First-principles data

rhombohedral ordered CuSn0.5Ge0.5O3 (space group #146); DFT (PBEsol); D_calc 6.660 g cm⁻³; mean nearest-neighbour (NN) spacing 1.955 angstrom; lattice parameter along the a axis 5.117 angstrom; lattice parameter c 13.67 angstrom; mean Cu-site bond distance (CN = 3) 2.020 angstrom
rhombohedral PdNi3Si4 (space group #146); DFT (PBE); D_calc 6.646 g cm⁻³; mean nearest-neighbour (NN) spacing 2.405 angstrom; lattice parameter along the a axis 6.505 angstrom; lattice parameter c 8.076 angstrom; mean Pd-site bond distance (CN = 13) 2.670 angstrom
rock-salt neodymium monosulfide, -2.4% [001] uniaxial strain; DFT (PBE); D_calc 6.173 g cm⁻³; mean nearest-neighbour (NN) spacing 2.822 angstrom; minimum first-shell coordination distance d_min of Nd 2.822 angstrom; longest Nd–X distance (X = first-shell neighbor) 2.899 angstrom; mean lateral strain ε_lat 0.245 %; vs measured: unstrained NdS (cubic, Fm-3m): density 6.24 g/cm³
hexagonal WC2 (space group #194); DFT (PBEsol); D_calc 12.48 g cm⁻³; mean nearest-neighbour (NN) spacing 1.819 angstrom; lattice parameter along the a axis 2.734 angstrom; lattice parameter c 17.10 angstrom; mean C-site bond distance (CN = 3) 1.681 angstrom